Calculated properties

SrCaAuAsO6 (Cm)
functional: DFT-LDA
remark: doubtful: it includes the strain energy of another functional's geometry
enthalpy of mixing ΔH_mix from the C2/m end members Sr₂AuAsO₆ and Ca₂AuAsO₆: 9.361 meV atom⁻¹